Calculated properties

| compound | symmetry | case | theory | remark | result |
|---|---|---|---|---|---|
| CoAgAl | #156 | +0.8% equibiaxial strain in (0001) | DFT-PBE | - | lattice parameter a 2.828 angstrom; c-axis length 6.349 angstrom; density 7.320 g/cm3; avg. NN distance r_NN 2.544 angstrom; distance from silver to the closest atom in its first coordination shell 2.769 angstrom; d_max from Ag to its first coordination shell 2.829 angstrom |
| scheelite strontium tungstate | - | 10 GPa | DFT-PBEsol | doubtful | hole eff. mass (directional harmonic avg.) 2.218 m₀ |
| D019 Ti3Sn | - | - | CHGNet 0.3.0 (machine-learned potential) | - | atomic volume 18.0 Å^3/atom |
| tetradymite-type Sb2SeTe2 | - | +0.8% equibiaxial strain in (0001) | PET-OMAD-S+D3(BJ) (machine-learned potential) | - | energy difference ΔE with respect to the unstrained lattice 0.481 meV per atom; average in-plane stress (tensile positive) 0.338 GPa |
| NiCoB | #69 | - | revPBE | - | N(E) within ~0.2 eV of E_F 0.851 states/eV per atom; DOS spin polarization near E_F -26.94 %; largest on-site spin moment 0.756 μ_B |
| MoReS3Se | P3m1 | - | PBE+D3(BJ) | - | formation energy -0.63 eV atom⁻¹ |
| ordered Hf0.75Zr0.25N | #65 | +1.5% equibiaxial strain in (001) | DFT-PBEsol | - | lattice parameter a 6.470 angstrom; lattice parameter b 9.151 angstrom; c-axis length 3.153 angstrom; density 12.15 g/cm3; avg. NN distance r_NN 2.249 angstrom; distance from nitrogen to the closest atom in its first coordination shell 2.225 angstrom |
| SnCdGe2Sb4 | Cm | - | DFT-PBEsol | - | atomic volume 29.9 Å^3/atom |
| ordered Sc0.5Al0.5N | #166 | - | DFT (LDA) | - | atomic volume 9.5 Å^3/atom |
| ScSi2NbO8 | #119 | with the lattice vectors of LuSi2NbO8 | DFT-PBE | - | avg. NN distance r_NN 1.736 angstrom; mean Sc-site bond distance (CN = 8) 2.248 angstrom |
| Fe2Cu2InAl | P-6m2 | - | DFT-PBE | - | formation energy 0.08 eV atom⁻¹ |
| V2OTeI2 | #99 | - | r²SCAN+rVV10 | - | N(E) within ~0.2 eV of E_F 0.911 states/eV per atom |
| 1T-tantalum ditelluride | #164 | - | PET-OMAD-S (machine-learned potential) | doubtful: it includes the strain energy of another functional's geometry | formation energy -0.32 eV atom⁻¹ |
| Pb4Sn2Ta2O13 | #44 | - | DFT-PBE | - | CBM effective mass 0.32 m₀ |
| ordered TiCl1.5I1.5 | #6 | - | PBE+D3(BJ) | - | atomic volume 29.5 Å^3/atom |
| BaSrTi2O6 (BST50) | #8 | +3% equibiaxial strain in (001) | rigid-ion Morse (force field) | doubtful | atomic volume 12.8 Å^3/atom |
| CuIn2Al3O8 | Cm | +0.8% biaxial strain in the (001) plane | SevenNet-l3i5 (machine-learned potential) | - | energy difference ΔE with respect to the unstrained lattice 1.036 meV per atom; average in-plane stress (tensile positive) 1.819 GPa |
| TiV4Si3 | #140 | +3% (001) biaxial strain, out-of-plane dimension fixed | DFT-r2SCAN | - | energy difference ΔE with respect to the unstrained lattice 33.87 meV per atom; average in-plane stress (tensile positive) 12.82 GPa |
| ordered Si0.5Ge0.5 | #156 | - | DFT-r2SCAN | doubtful: it includes the strain energy of another functional's geometry | formation energy 0.02 eV atom⁻¹ |
| LiFe2ZnAs2 | #99 | - | DFT-PBEsol | - | formation energy -0.29 eV atom⁻¹ |
| MgZn3Se4 | Cm | - | HSEsol | - | theoretical band gap 2.55 eV |
| SnPtSe4 | - | 2D sheet | DFT (LDA) | - | valence band maximum below the vacuum level 5.63 eV |
| Sr2MoNbO6 | #123 | - | DFT (LDA) | - | theoretical band gap 0.00 eV |
| ZrTi2 | #191 | +1% equibiaxial strain in (0001) | EAM (force field) | - | energy difference ΔE with respect to the unstrained lattice 2.767 meV per atom; average in-plane stress (tensile positive) 2.224 GPa |